DFT results

| Formula | Space group | Theory | Result |
|---|---|---|---|
| cesium lead tribromide | Cmcm | r2SCAN+rVV10 | me* 0.66 m_0 |
| elpasolite Cs2KAlF6 | Fm-3m | r2SCAN | density 4.25 g/cm³; formation energy ΔEcp relative to the most competing phases -34 meV per atom; atomization energy per atom 4.57 eV atom⁻¹ |
| A15 Mo3Pt | Pm-3n | PBEsol | density 13.17 g/cm³; total density of states (TDOS) at EF 0.95 per eV per atom |
| Au2TiAl | Fm-3m | r2SCAN | enthalpy of formation -0.46 eV atom⁻¹ |